First-principles data

With LAK on r2SCAN geometries, we obtain for an O atom (bonded to 2 In, 1 Ga and 1 Zn; 3.70 Å from the defect) at interstitial H (charge +1; as a hydroxyl; nearest metals Ga at 2.3 Å, Ga at 2.7 Å, Zn at 2.7 Å, In at 2.8 Å and Zn at 3.0 Å) in InGaZnO4 quenched into the amorphous state at 270 K ps⁻¹ (remark: such values missed their lab check; a learned potential made the glass) a quadrupole coupling C_Q of ¹⁷O of -1.51 MHz.